First-principles data

Task: estimate the GGA-PBEsol result for Ag9In2Ga (space group P2/m).
Answer: ⟨d⟩ from the Ga site to its 12 NNs 2.873 angstrom

Task: estimate the GGA-PBE result for AgInGa2 (space group C2/m).
Answer: ⟨d⟩ from the Ga site to its 12 NNs 3.092 angstrom